{"compound": "Au2Al", "space_group": "Cmc21", "method": "rVV10", "volume [Å³ per atom]": 18}
{"compound": "AsRhF6", "space_group": "R-3, No. 148", "method": "PBEsol", "computed band gap [eV]": 1.1}
{"compound": "YGa2AlN4", "space_group": "Pmm2, No. 25", "method": "r2SCAN+D3(BJ)", "volume [Å³ per atom]": 12}
{"compound": "KBC", "space_group": "P63/mmc", "method": "PBEsol", "bulk modulus [GPa]": 126}
{"compound": "La2Zn2AsSbO2", "space_group": "P4mm, No. 99", "system": "+0.8% (001) biaxial strain", "method": "r2SCAN", "volume [Å³ per atom]": 20}
{"compound": "Sn2O3", "space_group": "R-3, No. 148", "method": "LDA", "remark": "doubtful: it relaxed to a cell whose proportions differ from the given one's by over 8%", "volume [Å³ per atom]": 16}
{"compound": "GePbS4", "space_group": "I-4, No. 82", "method": "PBEsol", "volume [Å³ per atom]": 26}
{"compound": "Ti4N3", "space_group": "Cmmm, No. 65", "method": "PBEsol", "energy of formation [eV per atom]": -1.8}
{"compound": "MgCd2HgS4", "space_group": "Pm, No. 6", "method": "r2SCAN", "mean electron mass [electron masses]": 0.18}
{"compound": "Ti5Cu", "space_group": "Cmmm, No. 65", "method": "PET-OMat-S (machine-learned potential)", "lowest optical phonon at the zone centre (negative if imaginary) [cm⁻¹]": 115.7}
{"compound": "Ag2CdSiS3Te", "space_group": "Cm, No. 8", "method": "LDA", "computed smallest direct gap [eV]": 0.558}
{"compound": "wurtzite ZnS", "space_group": "P63mc", "system": "+1.2% uniaxial strain along [11-20]", "method": "MS-PBEl", "energy relative to the unstrained cell [meV/atom]": 5.914, "uniaxial stress, positive in tension [GPa]": 0.843}